{"formula": "Ba₄PdRe₂O₁₂ (barium palladium rhenium oxide)", "sg": "C2/m", "xc": "DFT-r2SCAN", "number of 5p electrons per barium atom in filled states": 5.9, "occupied Ba 5p band centre relative to the VBM [eV]": -11.48, "number of 4d electrons per palladium atom in filled states": 8.5, "occupied Pd 4d band centre relative to the VBM [eV]": -1.90, "number of 5d electrons per rhenium atom in filled states": 3.9, "occupied Re 5d band centre relative to the VBM [eV]": -5.80}
{"formula": "C₁₄H₁₄BrF₃O₂", "sg": "P1̄", "xc": "r²SCAN+rVV10", "number of 2p electrons per carbon atom in filled states": 2.7, "occupied C 2p band centre relative to the VBM [eV]": -5.14, "number of 1s electrons per hydrogen atom in filled states": 0.7, "occupied H 1s band centre relative to the VBM [eV]": -5.66, "number of 2p electrons per oxygen atom in filled states": 4.5, "occupied O 2p band centre relative to the VBM [eV]": -4.52}
{"formula": "Bi₅O₂S₅", "sg": "C2/m", "xc": "DFT-r2SCAN", "number of 3p electrons per sulfur atom in filled states": 4.6, "normalized first moment of the occupied S 3p projected density of states about EF [eV]": -3.70}
{"formula": "Y₂Co₂Zn₁₅ intermetallic", "sg": "R3̄m", "xc": "DFT-r2SCAN", "number of 4d electrons per yttrium atom in filled states": 2.9, "normalized first moment of the occupied Y 4d projected density of states about EF [eV]": -2.07, "number of 3d electrons per cobalt atom in filled states": 8.0, "normalized first moment of the occupied Co 3d projected density of states about EF [eV]": -2.01, "number of 3d electrons per zinc atom in filled states": 10, "normalized first moment of the occupied Zn 3d projected density of states about EF [eV]": -7.70}
{"formula": "Ce₂EuSi₂S₈", "sg": "Cc", "xc": "DFT-r2SCAN", "number of 3p electrons per silicon atom in filled states": 2.2, "number of 3p electrons per sulfur atom in filled states": 4.6, "occupied S 3p band centre relative to the VBM [eV]": -4.09}
{"formula": "12L-perovskite Ba₄CeIr₃O₁₂", "xc": "DFT-r2SCAN", "number of 5p electrons per barium atom in filled states": 5.9, "normalized first moment of the occupied Ba 5p projected density of states about EF [eV]": -12.35, "number of 5d electrons per cerium atom in filled states": 1.6, "normalized first moment of the occupied Ce 5d projected density of states about EF [eV]": -4.05, "number of 4f electrons per cerium atom in filled states": 1.0, "normalized first moment of the occupied Ce 4f projected density of states about EF [eV]": -2.35}
{"formula": "Sc₆CuGa₅ intermetallic", "sg": "Cmmm", "xc": "DFT-r2SCAN", "number of 4p electrons per gallium atom in filled states": 2.5, "normalized first moment of the occupied Ga 4p projected density of states about EF [eV]": -2.53}
{"formula": "Ba₂AuIn₄Ge₃ (barium gold indium germanide)", "sg": "P4̄m2", "xc": "DFT-r2SCAN", "number of 5p electrons per indium atom in filled states": 2.1, "normalized first moment of the occupied In 5p projected density of states about EF [eV]": -3.65, "number of 4s electrons per germanium atom in filled states": 1.5, "normalized first moment of the occupied Ge 4s projected density of states about EF [eV]": -8.48, "number of 4p electrons per germanium atom in filled states": 3.1, "normalized first moment of the occupied Ge 4p projected density of states about EF [eV]": -3.03}
{"formula": "MgCdSe₂ (magnesium cadmium selenide)", "sg": "R3m", "xc": "r²SCAN+rVV10", "number of 4d electrons per cadmium atom in filled states": 10, "occupied Cd 4d band centre relative to the VBM [eV]": -7.63, "number of 4p electrons per selenium atom in filled states": 5.3, "occupied Se 4p band centre relative to the VBM [eV]": -1.84}
{"formula": "CeNi₂Zn intermetallic", "sg": "P6₃/mmc", "xc": "DFT-r2SCAN", "number of 5d electrons per cerium atom in filled states": 2.8, "normalized first moment of the occupied Ce 5d projected density of states about EF [eV]": -2.63, "number of 4f electrons per cerium atom in filled states": 1.1, "normalized first moment of the occupied Ce 4f projected density of states about EF [eV]": -0.75, "number of 3d electrons per nickel atom in filled states": 8.9, "normalized first moment of the occupied Ni 3d projected density of states about EF [eV]": -2.06}
{"formula": "CsNa₄Br₅ (cesium sodium bromide)", "sg": "C2/m", "xc": "r²SCAN+rVV10", "number of 5p electrons per cesium atom in filled states": 6.0, "occupied Cs 5p band centre relative to the VBM [eV]": -6.49, "number of 4p electrons per bromine atom in filled states": 5.8, "occupied Br 4p band centre relative to the VBM [eV]": -0.78}
{"formula": "K2NaLiTe2", "sg": "Ibam", "xc": "r²SCAN+rVV10", "number of 3p electrons per potassium atom in filled states": 6.0, "occupied K 3p band centre relative to the VBM [eV]": -13.69, "number of 5s electrons per tellurium atom in filled states": 1.8, "occupied Te 5s band centre relative to the VBM [eV]": -9.30, "number of 5p electrons per tellurium atom in filled states": 5.3, "occupied Te 5p band centre relative to the VBM [eV]": -0.86}
{"formula": "YMo₂Si₂C", "sg": "P4/mmm", "xc": "DFT-r2SCAN", "number of 2p electrons per carbon atom in filled states": 3.1, "normalized first moment of the occupied C 2p projected density of states about EF [eV]": -4.45}
{"formula": "CaNbSbO₆", "sg": "P3̄1c", "xc": "DFT-r2SCAN", "number of 2p electrons per oxygen atom in filled states": 5.0, "occupied O 2p band centre relative to the VBM [eV]": -1.77}
{"formula": "Ba₃In₂O₆ (barium indium oxide)", "sg": "I4/mmm", "xc": "DFT-r2SCAN", "number of 5p electrons per barium atom in filled states": 5.9, "occupied Ba 5p band centre relative to the VBM [eV]": -10.86, "number of 5s electrons per indium atom in filled states": 0.6, "occupied In 5s band centre relative to the VBM [eV]": -4.89, "number of 5p electrons per indium atom in filled states": 0.8, "occupied In 5p band centre relative to the VBM [eV]": -2.77}
{"formula": "CuAg₅ intermetallic", "sg": "P4/mmm", "xc": "DFT-r2SCAN", "number of 3d electrons per copper atom in filled states": 9.8, "normalized first moment of the occupied Cu 3d projected density of states about EF [eV]": -2.52, "number of 4d electrons per silver atom in filled states": 9.9, "normalized first moment of the occupied Ag 4d projected density of states about EF [eV]": -4.85}